First-principles data

amorphous ternary oxide containing gallium and zinc in a mole ratio of 5 to 1, O atom (bonded to 2 Ga and 1 Zn; 2.92 Å from the defect) at interstitial H (charge -1; as a hydroxyl; nearest metals Ga at 2.4 Å, Ga at 2.5 Å, Ga at 2.5 Å, Ga at 2.6 Å and Zn at 2.6 Å)
functional: LAK on r2SCAN geometries
remark: such values missed their lab check; a learned potential made the glass; metals trap two of the electrons; includes a lasting rearrangement of the glass
quadrupole coupling C_Q of ¹⁷O: 4.58 MHz

amorphous In-Ga-Zn-O (In:Ga:Zn = 1:3:6), O atom (bonded to 1 In, 1 Ga and 2 Zn at 1.88 to 2.18 Å), non-defective cell, melt-quench realization 5
functional: LAK on r2SCAN geometries
remark: such values missed their lab check; a learned potential made the glass
quadrupole coupling C_Q of ¹⁷O: 2.27 MHz

amorphous In-Ga-Zn-O (In:Ga:Zn = 2:1:2), O atom (bonded to 2 In and 2 Zn at 1.97 to 2.30 Å), non-defective cell, melt-quench realization 5
functional: r2SCAN with semicore states
remark: such values missed their lab check; a learned potential made the glass
quadrupole coupling C_Q of ¹⁷O: -1.52 MHz

amorphous In-Ga-Zn-O (In:Ga:Zn = 1:3:2), O atom (bonded to 2 In, 1 Ga and 1 Zn; 3.12 Å from the defect) at interstitial H (charge -1; as H on metal; nearest metals Zn at 1.8 Å, In at 2.0 Å, Zn at 2.0 Å, Ga at 3.1 Å and Zn at 3.6 Å)
functional: HSE06 on r2SCAN geometries
remark: such values missed their lab check; a learned potential made the glass; usually not the lowest form at this charge; includes a lasting rearrangement of the glass
quadrupole coupling C_Q of ¹⁷O: 2.61 MHz